Simulation summary

Q: What does HSE06 on r2SCAN geometries give for an In atom (bonded to 6 O; 3.94 Å from the defect) at an O vacancy (charge +2; the missing O was bonded to 3 In and 1 Ga; nearest metals Ga at 2.1 Å, In at 2.3 Å, In at 2.6 Å, In at 2.6 Å and Ga at 3.3 Å) in amorphous InGaZnO₄ with a low mass density of 5.53 g cm⁻³ (remark: such values missed their lab check, which had only other elements; a learned potential made the glass; includes a lasting rearrangement of the glass)?
A: The ¹¹⁵In NMR quadrupolar coupling parameter C_Q is 139 MHz.